Calculations on an O vacancy in amorphous InGaZnO4 (168-atom sample no. 2) with DD-PBE0 + transition-state theory with r2SCAN prefactors (remark: a learned potential made the glass; not checked against measurements) yield an Arrhenius E<sub>a</sub> of defect diffusivity D, charge +2, 100–400 °C of 1.16 eV and a lg(D<sub>0</sub> / cm² s⁻¹), charge state +2, Arrhenius fit over 100–400 °C of -2.0. With DFT (r2SCAN), we obtain for wurtzite GaN with Mg on 12.5% of the cation sites and Hf on 12.5% of the cation sites (stress-free, one quasi-random Ga36Mg6Hf6N48 cell, uniform polarization reversal through the layered hexagonal structure) (remark: the same calculation in r2SCAN+rVV10 missed its lab check; real films switch at far lower fields) an ideal coercive field from the steepest point of the switching energy profile, forward of 25.1 MV/cm and a homogeneous-switching coercive field from the path's steepest slope, backward of 26.2 MV/cm. Calculations on the reaction O-H* + MoO2Cl2 → O-MoO2Cl* + HCl at a full inhibitor layer of (dimethylamino)trimethylsilane (bound by SiMe3(NMe2) + H* → SiC3H9* + C2H7N; 2.7 per nm²) on a-MoO<sub>3</sub> with 4.1 OH/nm² (Mo native oxide model) (in-plane cell area 1.46 nm²) with HSE06-D3(BJ)//r2SCAN+rVV10 (remark: not checked against measurements; a surface atom is drawn up, over an unknown barrier; from a constrained structure, not a true saddle; one patch of a glass that a learned potential made; the products lie above the transition state) yield a transition-state level, with the zero of energy at the separated reactants of -0.14 eV and a transition-state energy difference between the inhibited and uninhibited surfaces (inhibited − uninhibited, each at its best site) of -0.40 eV. With r2SCAN+rVV10, we obtain for polar Pca2₁ HfO<sub>2</sub> with cation-site fractions of 3.12% La and 3.12% Ta (stress-free cell, one SQS of composition Hf<sub>30</sub>LaTaO<sub>64</sub>, uniform +P to -P reversal, polar ↔ spacer layers) an average relative displacement of anions and cations on polarization reversal of 0.571 angstrom and an average effective charge carried by an anion during switching of -1.95 e. With r2SCAN with semicore states, we obtain for an O atom (bonded to 4 In at 2.15 to 2.26 Å) in a-InGaZnO (In:Ga:Zn = 10:1:1) (sample 4, generated by quenching, no defect introduced) (remark: such values missed their lab check; a learned potential made the glass) a ¹⁷O NMR quadrupolar coupling parameter C_Q of 2.14 MHz. With hybrid DFT (HSE06), we obtain for missing O atom near the interface of amorphous HfO<sub>2</sub> with amorphous In<sub>3</sub>GaZn<sub>2</sub>O<sub>8</sub> (d = 1.1 Å from interface 1 into a-HfO<sub>2</sub>, first shell 2 Hf / 1 Zn) (remark: one site in one model) a spin-only total magnetic moment of the supercell, charge state 0 of 0.00 μB and a shortest Zn-Hf distance across the vacancy in charge state 0 of 3.00 angstrom. With r2SCAN+rVV10, we obtain for a rearranged model of OH-containing a-SiO<sub>2</sub> with HCl adsorbed at an areal density of 4.1 nm⁻² (1.45 nm² slab cell) (remark: a rebuilt layer, which a real surface needn't reach; from a provisional projection; one patch of a glass that a learned potential made) a mean ICOHP in the starting surface of the silicon–oxygen back bonds that remain intact, surface Si subsequently bonded to 1 added Cl of -8.39 eV and a mean ICOHP of the intact Si–O back bonds after modification, for surface Si bonded to 1 added Cl of -9.06 eV. Calculations on Al(CH3)2F adsorbed on Mo(321) with rev-vdW-DF2 yield a minimum adsorbate–surface Al–Mo distance of 2.70 angstrom, a minimum adsorbate–surface C–Mo distance of 2.29 angstrom, a minimum adsorbate–surface F–Mo distance of 2.22 angstrom, a largest Al-C bond length inside the adsorbate of 2.21 angstrom and an internal Al-F bond length of the adsorbate of 1.84 angstrom. Calculations on SiC (space group P6<sub>3</sub>mc) (4H phase, sheared along [11-2-3] on (11-22), remaining stresses zero) with DFT (r2SCAN) yield a Cauchy shear stress at 35% shear strain of 11.2 GPa. Calculations on free-standing h-BN monolayer with an Sc adatom with r2SCAN+rVV10 yield a stable defect charge q (E<sub>F</sub> = midgap) of 0.00 e. Calculations on an Al atom (in CH3Al; bonded to C, and to 3 Ir of the surface) of reacted AlHMe2 (split into CH3Al (on Ir), H (on Ir) and CH3 (on Ir)) on clean (111) surface of iridium (adsorption density 0.98 nm⁻²) with RPBE ΔSCF on r2SCAN+rVV10 geometries (remark: not checked against measurements; other products may be lower) yield a core-level Al 2p3/2 binding-energy shift (relative to Al bonded to H and 2 C in gaseous AlHMe2, after adding the adsorbate-free surface's work function) of -1.99 eV. With r2SCAN+rVV10, we obtain for the reaction Ga(CH3)3(g) → Ga(CH3)2* + CH3* (dissociative adsorption) at two atoms of one trimer (bare As and bare As) on (111)B-oriented GaAs with a clean 2×2 surface (in-plane supercell area 1.66 nm²) (remark: other bonds change too) a ΔZPE of reaction (separated reactants → product) of 0.08 eV. Calculations on C on Si's site next to interstitial O in diamond cubic Si (space group Fd-3m) (charge 0, Cs symmetry, atom: the defect's C, with 4 Si as neighbours) with DFT (r2SCAN) yield an on-site force constant along the stiffest axis (all other atoms fixed) of 17.8 eV/Å², a middle eigenvalue of the on-site force-constant matrix with all other atoms held fixed of 14.5 eV/Å² and an on-site force constant along the softest direction (all other atoms fixed) of 12.4 eV/Å². With scalar-relativistic Hartree-Fock, we obtain for a free pair of neutral rhenium and bismuth atoms (lowest electronic state found, head-on collision, vs. center-of-mass energy) (remark: not checked against measurements; lacks spin-orbit coupling, which matters here) a classical turning point at 3 eV of 2.200 angstrom, a classical turning point at 10 eV of 1.920 angstrom, a classical turning point at 30 eV of 1.641 angstrom and a classical turning point at 100 eV of 1.324 angstrom. Calculations on a substitutional nitrogen impurity (N_O) in amorphous In-Ga-Zn-O of composition In:Ga:Zn = 1:1:2 (O site coordinated by one Ga (1.92 Å), two Zn (1.94, 2.03 Å) and one In (2.20 Å) in the pristine host) with hybrid DFT (HSE06) (remark: a learned potential made the glass; not checked against measurements, and a related check on crystals missed; a single hole may be bound too weakly; one site in one model) yield a (+1/0) defect level below the bottom of the conduction band of 0.94 eV, a (0/-1) defect level below the bottom of the conduction band of 1.08 eV, a (+1/0) defect level above the top of the valence band of 1.53 eV and a (0/-1) defect level above the top of the valence band of 1.39 eV. With r2SCAN on HSE06 geometries, we obtain for O<sub>i</sub> in monoclinic ZrO<sub>2</sub> (space group P2<sub>1</sub>/c) (charge -1, spin 1/2, about C1 symmetry, nucleus: O with 1 O at 2.04 Å and 3 Zr at 2.10 to 2.21 Å, 2.04 Å from the atom with the most spin) (remark: this charge is never the stable one; in a test radical the isotropic part was over 25% off the all-electron value) a ¹⁷O isotropic hyperfine coupling constant of -70.6 MHz and a ¹⁷O anisotropic HFCC A<sub>aniso</sub> (A∥ = A<sub>iso</sub> + 2A_aniso) of -64.0 MHz. Calculations on TiNF<sub>2</sub>* → TiF<sub>2</sub>* + N* on TiN(100) (N/Ti-terminated) with rev-vdW-DF2 yield a Ti-N separation at the saddle point for the dissociating bond of 2.74 angstrom, an absolute value of the transition-state imaginary frequency, frozen slab of 100 cm-1, a Bader charge on the adsorbate in the transition state (net) of -0.76 e and a zero-point energy contribution to the forward activation barrier of -0.04 eV. Calculations on the reaction Ta(O)H(g) + e⁻ → TaH⁺(g) + O(g) + 2e⁻ with PBE0-D3(BJ)//ωB97X-D3(BJ) (remark: not checked against measurements; a ground state's spin is unsure) yield a 0 K thermochemical threshold energy of 15.20 eV. With transition-state theory on r2SCAN+rVV10, we obtain for the reaction O-H* + MoCl5 → O-MoCl4* + HCl at a full inhibitor layer of (dimethylamino)trimethylsilane (bound by SiMe3(NMe2) + H* → SiC3H9* + C2H7N; 2.5 per nm²) on a-Si<sub>2</sub>N<sub>2</sub>O (NH<sub>2</sub>: 1.7 nm⁻², OH: 3.4 nm⁻², NH: 3.4 nm⁻²) (1.18 nm² surface unit cell, gas-phase pressure of 10 Pa) (remark: not checked against measurements; its edge-sharing tetrahedra may be unusually reactive; one patch of a glass that a learned potential made; the slab has a lower form; with estimated vibrations) a log10 of the attempt frequency for reaction from the adsorbed state in s⁻¹ at 400 °C of 12.4 and a log10 of the rate constant from the adsorbed state in s⁻¹ at 400 °C of -4.8. With DFT (r2SCAN), we obtain for the Si<sub>Hf</sub>–Li<sub>i</sub> complex in monoclinic HfO<sub>2</sub> (charge -1, C1 symmetry, local vibrational mode: the only one, mainly a stretch of O-Si) (remark: may lie within the host's longitudinal optical band) a fractional contribution to the kinetic energy of the mode from one oxygen atom located 1.70 Å from the defect silicon of 0.59, a proportion of the vibrational mode's kinetic energy localised on the silicon of the defect of 0.16, a fractional contribution to the kinetic energy of the mode from one oxygen atom located 1.71 Å from the defect silicon of 0.07, a fractional contribution to the kinetic energy of the mode from one oxygen atom located 1.77 Å from the defect silicon of 0.03 and a proportion of the vibrational mode's kinetic energy localised on the lithium of the defect of 0.02. Calculations on the gas-phase ion-pair formation e⁻ + Al(acac) → Al⁺ + acac⁻ + e⁻ (acac: acetylacetonato) with r2SCAN-D4//ωB97X-D3(BJ) (remark: not checked against measurements) yield a 0 K thermochemical threshold energy of 8.53 eV. Calculations on the aqueous-phase ligand exchange [La(HO<sub>2</sub>)<sub>2</sub>(H<sub>2</sub>O)<sub>5</sub>]⁺ + HO<sub>2</sub>⁻ → [La(HO<sub>2</sub>)<sub>3</sub>(H<sub>2</sub>O)<sub>3</sub>] + 2 H<sub>2</sub>O (ligand, in any protonation state: peroxide) with ωB97M-V/C-PCM//B3LYP-D4 with no outer waters (remark: the same calculation in ωB97M-V/SMD missed its lab check) yield a log10 of the association constant at 25 °C of 15.0. Calculations on the gas-phase dissociation EtCpH⁺ → EtCp + H⁺ (parent molecule: 1-ethylcyclopentadiene) with ωB97M-V//ωB97X-D3(BJ) (remark: not checked against measurements) yield a fragmentation energy at 0 K of 9.07 eV. Calculations on a 4-monolayer MoS<sub>2</sub> film in the AbA/BcB/CaC/AbA configuration (stacking order: bottom → top, anions: uppercase) with DFT (LDA) (remark: not checked against measurements) yield a mean electrostatic potential at the atomic positions in layer 2 referenced to that in layer 1 (bottom layer counted first) of -68.5 mV, a mean electrostatic potential at the atomic positions in layer 3 referenced to that in layer 2 (bottom layer counted first) of -83.1 mV and a mean electrostatic potential at the atomic positions in layer 4 referenced to that in layer 3 (bottom layer counted first) of -96.4 mV. With binary-encounter-Bethe (BEB) theory on Hartree-Fock orbitals with an ωB97M-V threshold, we obtain for gaseous In(iPr-fmd)2 (name: bis(N,N'-diisopropylformamidinato)indium) (remark: not checked against measurements) a peak electron-impact total ionization cross section (TICS) of 47.2 Å² and a position of the maximum in the electron ionisation cross-section of 77 eV. With DFT (r2SCAN), we obtain for antipolar orthorhombic (Pbca) HfO<sub>2</sub> where W fills 6.25% and charge-compensating vacancies fill 3.12% of the cation sites (fully relaxed, single Hf<sub>29</sub>W<sub>2</sub>O<sub>64</sub> SQS) (remark: not checked against measurements) a shortest axis of the pseudocubic unit cell of 4.990 angstrom, an intermediate-length cell edge in the pseudocubic setting of 5.056 angstrom and a longest pseudocubic lattice constant of 5.216 angstrom. With B3LYP-D4/C-PCM with 12 explicit outer waters, we obtain for [Zr(C<sub>2</sub>O<sub>4</sub>)(H<sub>2</sub>O)<sub>6</sub>]²⁺(aq) (dodecahedral, singlet, ligand bound by 2 carboxyl O; ligand, in any protonation state: oxalate) a d<sub>av</sub>(Zr–O_carboxyl) of 2.185 angstrom, an average Zr–OH₂ bond length of 2.239 angstrom, a total number of HBs donated to the outer solvating waters of 11 and a number of solute–outer water hydrogen bonds with the solute as acceptor of 3. With a collision-limit estimate on r2SCAN-D4//PBE0-D3(BJ), we obtain for the gas-phase reaction TeCl(NHMe) → TeCl + NHMe (remark: not checked against measurements; spin-orbit coupling is treated only roughly) a common logarithm of an upper bound on the high-pressure-limit rate constant in s⁻¹ at 200 °C of -4.1, a common logarithm of an upper bound on the high-pressure-limit rate constant in s⁻¹ at 300 °C of -0.3 and a common logarithm of an upper bound on the high-pressure-limit rate constant in s⁻¹ at 400 °C of 2.4. With DLPNO-CCSD(T)/CBS//B3LYP-D4 plus ωB97M-V/SMD solvation, we obtain for the aqueous cleavage of the Si-Si bond of Si(SiH3)F2-SiH3 (a cluster model of silicon) by HF with H3O⁺ (3 further explicit waters, etchant at 1 mol/L, its parts already together, associative path) (remark: this method missed its lab check) a Gibbs free energy barrier at 25 °C (largest rise from the reactants or any preceding minimum) of 119.3 kJ mol⁻¹ and a log10(k<sub>Eyring</sub>/s⁻¹) per bond at 25 °C with 1 mol/L pre-associated etchant of -8.1. With PBEsol ΔSCF on r2SCAN+rVV10 geometries, we obtain for a Cl atom (in Cl4Mo; bonded to Mo, and to 2 Ni of the surface) of reacted MoCl5 (split into Cl4Mo (on Ni and Si) and Cl (on Si)) on bare (010) surface of NiSi (space group Pnma, b < a and b < c) (adsorption density 0.89 nm⁻²) (remark: its lab check passed, but had no case like this; the thin slab distorts; the surface is metastable, as it has a lower form; other products may be lower) a binding energy of the Cl 2p3/2 photoemission line (zero at the Fermi level, calibrated using one measured line) of 198.52 eV. With DFT (LDA), we obtain for a bilayer of α-In2Se3 (fourfold side down) on α-In2Se3 (fourfold side up) in AcBbA BcCaB stacking (sites lettered from the bottom, anions in capitals, in an applied vertical field D/ε0, positive upward, atoms held fixed) (remark: not checked against measurements) a slope of the potential step versus applied field (out-of-plane electronic polarizability per unit area divided by ε_0) of 17.07 angstrom. With r2SCAN+rVV10, we obtain for the reaction S(g) → S(surface) on initially clean Ru(0001) after adsorption of 11.9 S atoms per nm² (0.76 nm² slab cell) (remark: this method missed its lab check; a rebuilt layer, which a real surface needn't reach) a mean reaction energy between zero coverage and this coverage of -4.88 eV.